Calculated properties

Crystal & Case & Theory & Remark & Bader charge of the reacting W atom at the transition state [e] & Bader charge of the reacting C atom at the transition state [e] & Bader charge of the reacting H atom at the transition state [e] \\
\hline
bare W(110) & reaction Mo(NMe2)4 → C8H23MoN4* + H* (by C-H scission; Mo(NMe2)4 = tetrakis(dimethylamido)molybdenum) at a full inhibitor layer of butanethiol (bound by BuSH → C4H9* + S* + ½ H2; 2.7 per nm²), less one molecule per cell,, 1.48 nm² cell & r2SCAN+rVV10 & an unconfirmed saddle & 0.24 & 0.15 & -0.17 \\